Ti3Co2Ga3(110) surface (space group No. 123), slab: large by RPBE => E_ads(H) from RPBE -0.53 eV, OH adsorption energy (RPBE) -0.866 eV, RPBE adsorption energy of H relative to that of OH 0.34 eV
wurtzite BeO (space group P63mc), interstitial C by the study of a defect (r²SCAN, against HSE06's band edges) => formation energy of the defect with the Fermi level at mid-gap, under growth conditions that favour it 9.58 eV, interstitial formation energy at mid-gap (elemental reference) 9.58 eV